Calculated properties

Task: estimate the DFT (PBEsol) result for a (100) slab of FeCo2Ni3 (No. 12) (8.0 Å film).
Answer: D(E) averaged from about 0.2 eV below to about 0.2 eV above EF 1.142 states/eV per atom, spin polarization near the Fermi level -72.86 % and largest on-site spin moment 2.829 μ_B